DFT results

According to optB86b-vdW, Lu2CI2 (space group R-3m) has a volume of 25 Å³ per atom.
At the DFT (PBEsol) level, AgInZrS4 (space group Imma) shows a volume of 22 Å³ per atom.
At the DFT (PBE) level, the +1% strained F-Si-Si(O)-CH3 dimer structure shows a strain and crowding energy of 1.08 eV per dimer.
According to r2SCAN meta-GGA, Ca2NiCu (space group Fm-3m) has an energy of formation of 0.1 eV per atom.